Computed values

| crystal | space group | functional | occupation n_4s per Ga atom | occupied Ga 4s band center relative to the Fermi level [eV] | occupation n_4p per Ga atom | occupied Ga 4p band center relative to the Fermi level [eV] |
|---|---|---|---|---|---|---|
| LaAuGa | P-6m2 | r2SCAN | 1.3 | -6.21 | 2.3 | -2.07 |